{"compound": "amorphous InGaZnO4 cooled from the melt at 3 K/ps", "system": "O atom (neighbours Zn at 1.94 Å (which has 4 O), In at 2.07 Å (6 O), In at 2.10 Å (6 O)), defect-free, melt-quenched sample 3, broadened by 1 eV, energy scale aligned to the experimental peak of ZnO", "method": "r2SCAN with half a core hole", "remark": "such values missed their lab check; a learned potential made the glass", "oxygen K-edge photoabsorption onset (defined by σ reaching 0.25 Mb) [eV]": 531.38, "centroid energy of the O K-edge absorption spectrum between 528 and 548 eV [eV]": 538.44, "energy position of peak 1 of 5 in the O K-edge X-ray absorption near-edge structure [eV]": 533.3, "photon energy of O K-edge absorption peak 2 of 5 [eV]": 537.3, "position of the 3rd of 5 oxygen K-edge X-ray absorption peaks [eV]": 539.5, "O K-edge XANES peak energy (peak 4 of 5) [eV]": 544.0}